Crystal	Space group	Case	Method	N(E) within ~0.4 eV of EF [states/eV per atom]	Spin polarisation near the Fermi level [%]	Maximum atom-resolved spin moment [Bohr magnetons]
TiCo6Si5	No. 65	at 1.5 GPa	HSE06	0.166	97.97	1.226